First-principles data

At the r2SCAN+rVV10 level, the (V_N + H) complex near the h-BN/monolayer-WSe$_{2}$ interface (1.9 Å into the h-BN from interface 1) (remark: one site in one model; one charge is only metastable; includes a wider rearrangement of the stack; its depth differs with its charge; the same calculation in HSE06 missed its lab check) shows a transition level above valence band of monolayer WSe2 (+2/+1) of -0.09 eV, a transition level above valence band of monolayer WSe2 (+2/0) of -0.37 eV and a transition level above valence band of monolayer WSe2 (+1/0) of -0.65 eV.
According to HSE06+D3(BJ), a Se vacancy plus one N atom near the interface of amorphous Al$_{2}$O$_{3}$ on monolayer WSe$_{2}$ (located in the single layer of WSe$_{2}$, 1.6 Å off interface #1) (remark: one site in one model; includes a wider rearrangement of the stack; this method missed its lab check) has a transition level above valence band of monolayer WSe2 (0/-1) of 0.44 eV.